Computed values

* clean α-Al2O3(1-102) slab, C atom (bonded to 2 O and C, and to O of the surface) of intact adsorbed acetic acid, areal coverage of 0.82 per square nanometer: r²SCAN ΔSCF on r²SCAN+rVV10 geometries (remark: at best metastable, as a reacted form is lower) core-level C 1s binding energy (from the vacuum level of the adsorbate-free surface, calibrated to one measured line) 294.91 eV